We ran HISS on O vacancy near the amorphous HfO2/amorphous SiO2 interface (model 2) (5.3 Å into the amorphous SiO2 from interface 1, total charge 0, reaction: Si-Si + HF → Si-F + H-Si) (remark: one path at one site in one model; not checked against measurements) and found that its barrier for the forward reaction is 1.41 eV, its activation energy for the reverse reaction, Ea,r is 3.58 eV and its reaction energy ΔEr (EFS − EIS) is -2.17 eV. We ran RPBE on oxygen vacancy (V_O) in the vicinity of the GeO2/Ge(001) interface (5.1 Å into the amorphous GeO2 from interface 2, total charge 0, reaction: Ge-Ge + H2O → Ge-OH + H-Ge) (remark: one path at one site in one model; may include a change elsewhere in the stack; the top is that of the reactants' approach, before the bond breaks; not checked against measurements) and found that its barrier for the forward reaction is 0.42 eV and its activation energy for the reverse reaction, Ea,r is 0.74 eV. When an As dangling bond (backed by two Ga and one In) near the interface of Al2O3 on In0.5Ga0.5As(110) (1.0 Å into the In0.5Ga0.5As from interface 1, the upper (110) face of In0.5Ga0.5As against Al2O3, total charge 0, reaction: among the atoms of As• + HCl, a step that breaks As-Ga, Al-O, Al-O, Al-O, Al-Cl and O-H and forms As-Cl, Ga-O, Al-O, Al-H, O-Al, Al-O and Al-H) is calculated with r²SCAN+rVV10 (remark: one path at one site in one model; a more direct path may be much lower; may include a change elsewhere in the stack; the reactants have a lower arrangement; not checked against measurements), the barrier for the forward reaction is 2.10 eV. We ran RPBE on the oxygen vacancy near the interface between a HfO2/SiO2 stack and Si0.5Ge0.5(001) strained to the silicon lattice (0.3 Å into the Si0.5Ge0.5 from interface 1, the upper (001) face of Si0.5Ge0.5 against SiO2, total charge 0, reaction: Si-Si + HF → Si-F + H-Si) (remark: one path at one site in one model; an end point may not be fully relaxed; more than one step, with one saddle converged; the path dips below its start; not checked against measurements) and found that its barrier for the forward reaction is 0.90 eV.